Task: estimate the ωB97M-V//r²SCAN+rVV10 result for the reaction H2O(g) → OH* + H* (dissociative adsorption; OH goes to the In atom and H to the P atom) at the two atoms of one dimer (bare In and bare P) on clean (2×4)-reconstructed (001) surface of InP with mixed dimers (A = 2.77 nm² per surface cell) (remark: not checked against measurements).
Answer: adsorption energy before reaction (negative if bound) -0.59 eV and reaction energy (from the separated reactants to the product) -0.45 eV

Q: What does r²SCAN+rVV10 give for polar orthorhombic (space group No. 29) Hf₀.₅Zr₀.₅O₂ with Si on 6.25% of cation sites and uncompensated V_O on 1.56% of the O sublattice (stress-free, one Hf₁₅Zr₁₅Si₂O₆₃ SQS, monodomain, 1 = long axis, 3 = polarization direction with fluorite as the nonpolar reference) (remark: not checked against measurements)?
A: The piezoelectric constant e33 is -1.51 C/m², the piezoelectric constant e31 is -1.61 C/m², the piezoelectric constant e32 is -1.32 C/m², the piezoelectric constant e15 is -0.30 C/m² and the piezoelectric constant e24 is 0.72 C/m².